Simulation summary

ScBi<sub>2</sub>SbSe<sub>6</sub> (#8), isolated sheet, 2 layers / HSE06+D3 / mean NN distance 2.743 Å / thickness between the outermost atoms 16.59 Å / average interlayer spacing 9.810 Å
(1 1 0)-oriented HfFeIrGa surface (#216), 6.5 Å film / DFT-r2SCAN / mean NN distance 2.602 Å / slab thickness between the outermost nuclei 4.596 Å / shortest nearest-neighbor distance 2.578 Å
(10-10)-oriented FePt<sub>2</sub> surface (#194), 14.9 Å film / DFT-r2SCAN / mean NN distance 2.522 Å / slab thickness between the outermost nuclei 13.60 Å / shortest nearest-neighbor distance 2.407 Å
V<sub>3</sub>Rh<sub>7</sub>, (100)-cut slab, about 13 Å thick ({110} on the underlying cubic axes), with Pt for the outermost Rh / DFT-PBEsol / mean NN distance 2.531 Å / thickness between the outermost atoms 11.86 Å / nearest-neighbour separation between a substitutional atom and the host film 2.588 Å
RhNi4Cu4 (I4/mmm), (001) surface, 5.3 Å film / DFT-PBEsol / mean NN distance 2.469 Å / slab thickness between the outermost nuclei 3.595 Å / shortest nearest-neighbor distance 2.460 Å
(0 0 1)-oriented TaNb<sub>2</sub>Mo<sub>3</sub> surface (#51), 9.6 Å film / DFT-r2SCAN / mean NN distance 2.685 Å / slab thickness between the outermost nuclei 7.915 Å / shortest nearest-neighbor distance 2.620 Å
Pb3Sn3SeTe5 (P2/m), (110) surface, 7.7 Å film / DFT-r2SCAN / mean NN distance 2.921 Å / slab thickness between the outermost nuclei 7.164 Å / shortest nearest-neighbor distance 2.702 Å
Cd5SeTe4 (Imm2), (010) surface, 11.3 Å film / DFT-HSE06 / mean NN distance 2.743 Å / slab thickness between the outermost nuclei 9.486 Å / shortest nearest-neighbor distance 2.709 Å
(0 0 1)-oriented CuSbS<sub>2</sub> surface (#15), 5.3 Å film / DFT-PBEsol / mean NN distance 2.324 Å / slab thickness between the outermost nuclei 2.994 Å / shortest nearest-neighbor distance 2.247 Å
(0 0 1)-oriented WCr surface (#74), 17.0 Å film / DFT-r2SCAN / mean NN distance 2.567 Å / slab thickness between the outermost nuclei 14.87 Å / shortest nearest-neighbor distance 2.490 Å
Sr2RhGa6 (P-3m1), (10-10) surface, 20.8 Å film / DFT-PBEsol / mean NN distance 2.686 Å / slab thickness between the outermost nuclei 19.40 Å / shortest nearest-neighbor distance 2.503 Å
(11-20)-oriented EuAl<sub>2</sub>Ge<sub>2</sub> surface (#164), 6.3 Å film / DFT-PBEsol / mean NN distance 2.622 Å / slab thickness between the outermost nuclei 4.589 Å / shortest nearest-neighbor distance 2.507 Å
(1 0 1)-oriented V<sub>3</sub>Cr<sub>2</sub>Ru surface (#123), 8.3 Å film / DFT-r2SCAN / mean NN distance 2.404 Å / slab thickness between the outermost nuclei 6.962 Å / shortest nearest-neighbor distance 2.291 Å
InGa2AsSb2 (Cm), (010) surface, 6.5 Å film / DFT-r2SCAN / mean NN distance 2.556 Å / slab thickness between the outermost nuclei 5.058 Å / shortest nearest-neighbor distance 2.426 Å
Hf2AlSi2 (Immm), (100) surface, 3.8 Å film / DFT-r2SCAN / mean NN distance 2.560 Å / slab thickness between the outermost nuclei 2.579 Å / shortest nearest-neighbor distance 2.432 Å
(11-20)-oriented TiNbC surface (#160), 7.7 Å film / DFT-r2SCAN / mean NN distance 2.081 Å / slab thickness between the outermost nuclei 6.169 Å / shortest nearest-neighbor distance 2.027 Å
SnO (Pca21), sheet, 1 layer / r2SCAN+rVV10 / mean NN distance 2.106 Å / thickness between the outermost atoms 2.575 Å / unit-cell parameter a 5.053 Å / lattice parameter b 5.432 Å
(1 0 0)-oriented CeCoGe<sub>3</sub> surface (#107), 10.6 Å film / DFT-PBEsol / mean NN distance 2.428 Å / slab thickness between the outermost nuclei 8.765 Å / shortest nearest-neighbor distance 2.220 Å
(1 1 0)-oriented CoPtNi<sub>2</sub>Al<sub>4</sub> surface (#99), 10.2 Å film / DFT-r2SCAN / mean NN distance 2.457 Å / slab thickness between the outermost nuclei 8.477 Å / shortest nearest-neighbor distance 2.377 Å
Ir3Ni (P4/mmm), (110) surface, 3.8 Å film / DFT-r2SCAN / mean NN distance 2.489 Å / slab thickness between the outermost nuclei 1.797 Å / shortest nearest-neighbor distance 2.464 Å
(0 1 0)-oriented Sr<sub>2</sub>Ag<sub>2</sub>ZrS<sub>5</sub> surface (#12), 7.7 Å film / DFT-HSE06 / mean NN distance 2.524 Å / slab thickness between the outermost nuclei 6.728 Å / shortest nearest-neighbor distance 2.366 Å
(1 1 0)-oriented CuGeP<sub>2</sub> surface (#122), 7.5 Å film / DFT-r2SCAN / mean NN distance 2.236 Å / slab thickness between the outermost nuclei 6.032 Å / shortest nearest-neighbor distance 2.185 Å
(0 1 0)-oriented Sr<sub>3</sub>In<sub>4</sub>Al<sub>2</sub> surface (#12), 7.3 Å film / DFT-r2SCAN / mean NN distance 3.010 Å / slab thickness between the outermost nuclei 5.143 Å / shortest nearest-neighbor distance 2.757 Å
(10-10)-oriented CaAuAl surface (#189), 18.5 Å film / DFT-r2SCAN / mean NN distance 2.803 Å / slab thickness between the outermost nuclei 17.59 Å / shortest nearest-neighbor distance 2.686 Å